Computed values

With PBEsol, we obtain for AlBNAs in Pmm2 a longest center-to-vertex distance in the N coordination polyhedron of 1.565 Å.
Calculations on Sc4In3N7 in C2/m (+2% uniaxial strain along [010]) with PBE yield a longest center-to-vertex distance in the N coordination polyhedron of 2.348 Å and an average Poisson strain of -0.543 %.
Calculations on NbNBr in Pmn2_1, No. 31 (ε_[100] = +0.5%, uniaxial) with r2SCAN+D3(BJ) yield a longest center-to-vertex distance in the N coordination polyhedron of 2.072 Å and an average Poisson strain of -0.144 %.
With r²SCAN, we obtain for Y2ScIn3N6 in C2 (+1.6% uniaxial strain along [001]) a longest center-to-vertex distance in the N coordination polyhedron of 2.493 Å and an average Poisson strain of -0.350 %.
Calculations on Hf5Nb3N8 in P2/m (-0.5% uniaxial strain along [100]) with PBE yield a longest center-to-vertex distance in the N coordination polyhedron of 2.356 Å and an average Poisson strain of 0.143 %.
With r²SCAN, we obtain for Ti5HfC3N3 in Cm, No. 8 ((100) in-plane biaxial strain of +1.2%) a longest center-to-vertex distance in the N coordination polyhedron of 2.232 Å and a strain along the (100) plane normal of -0.554 %.
Calculations on VHf2CN2 in Immm, No. 71 ((001) in-plane biaxial strain of +1.2%) with PBE (remark: doubtful) yield a longest center-to-vertex distance in the N coordination polyhedron of 2.270 Å and a strain along the (001) plane normal of -0.797 %.
With r²SCAN, we obtain for HfTiN in Cmmm (-1.5% uniaxial strain along [100]) a longest center-to-vertex distance in the N coordination polyhedron of 2.225 Å and an average Poisson strain of 0.285 %.